First-principles data

Calculations on Y4MnS7 (No. 8) with HSE06 yield a computed electronic band gap of 1.8 eV.
With GW (G0W0@r2SCAN), we obtain for RbGaH3 (P21/c) (start: r²SCAN) a computed electronic band gap of 6.0 eV.
Calculations on CuBTe2 (I-42d) with HSE06 yield a computed electronic band gap of 1.8 eV.
With HSE06, we obtain for In2AlO4F (No. 62) a computed electronic band gap of 3.5 eV.